First-principles data

Formula & Method & Al-F separation at the saddle point for the dissociating bond [Å] & Absolute value of the transition-state imaginary frequency, frozen slab [cm-1] & Bader charge on the adsorbate in the transition state (net) [e] & ΔZPE‡ (forward) [eV] \\
\hline
splitting of chemisorbed AlH2F into adsorbed AlH2 and a fluorine adatom on Al-terminated NiAl(100) & rev-vdW-DF2 & 3.10 & 116 & -1.84 & -0.03 \\